Simulation summary

Calculations on an H atom (neighbours Zn at 1.62 Å (which has 3 O), Zn at 1.81 Å (4 O), Zn at 1.90 Å (4 O); nearest O at 2.30 and 2.56 Å) at an O vacancy with one H 4.0 Å away (charge 0; as H on metal; the missing O was bonded to 4 Zn; the metals nearest to the vacant site are Zn at 1.7 Å, Zn at 1.9 Å, Zn at 2.0 Å, In at 2.5 Å and Zn at 3.2 Å) in amorphous multicomponent oxide with In, Ga and Zn cations in a mole ratio of 5:1:6 with HSE06 on r2SCAN geometries (remark: a learned potential made the glass; it may ionize in a larger cell; this form is never the stable one in HSE06) yield a net s spin on the atom (in its PAW sphere) of 0.005 electrons. With hybrid DFT (HSE06), we obtain for substitutional Zn on an Hf site near the amorphous HfO2/amorphous InGa3Zn2O8 interface (site 2.5 Å deep on the a-HfO2 side of interface 2, coordinated by 6 O, E_F = E_VBM(a-InGa3Zn2O8), μ_Zn and μ_Hf from bulk hcp Zn and hcp Hf) (remark: one site in one model; includes a wider rearrangement of the stack; not converged with the cell's size; a hybrid's energy for a metal is a doubtful reference; not checked against measurements) a formation energy (charge 0) of 8.00 eV. With RPBE on r2SCAN geometries, we obtain for the recoil ejection of O from the surface of clean Cu(111) + 9.1 O/nm² (PKA: outermost O with 3 O–Cu bonds to the surface, direction: outward normal, cell: 0.66 nm², temperature: 0 K) (remark: the same calculation in r2SCAN missed its lab check on differences between elements' cohesive energies) a frozen-atom removal energy (to take neutral O far away with every atom frozen) of 5.68 eV. Calculations on the ligand transfer F* + SOCl2 → Cl* + SOFCl, which hands Cl to a top Al atom (originally bonded to 4 F and 2 O) on non-crystalline AlOF (1.39 nm² slab cell) with transition-state theory on r2SCAN+rVV10 (remark: this method missed its lab check on barriers; a higher saddle may lie on the way; a lower path may exist; one site of one small amorphous model; the barrier may be largely the molecule's release from another site; the starting site has a lower form) yield a log10 of the rate of crossing the barrier in s⁻¹ (from the gas at 1 Torr, per free site, 150 °C) of -6.0, a log10 of the rate of crossing the barrier in s⁻¹ (from the gas at 1 Torr, per free site, 250 °C) of -4.9, a log10 of the rate of crossing the barrier in s⁻¹ (from the gas at 1 Torr, per free site, 350 °C) of -4.1, a log10 of the rate constant of crossing the barrier in s⁻¹ (from the adsorbed state, 150 °C) of -4.4, a log10 of the rate constant of crossing the barrier in s⁻¹ (from the adsorbed state, 250 °C) of -1.2 and a log10 of the rate constant of crossing the barrier in s⁻¹ (from the adsorbed state, 350 °C) of 1.0.